Formula, Space group, Method, Calculated least direct gap [eV], Calculated band gap with spin-orbit coupling [eV]
Ba2HfO4, I4/mmm, HSE06, 5.05, 4.84